Calculations on NiO6PdTe in P42nm, No. 102 with r²SCAN+U yield a bulk modulus K of 201 GPa.
With r²SCAN+U, we obtain for B2FeO6Sr2 in C2/m, No. 12 a ΔHf of -2.82 eV atom⁻¹.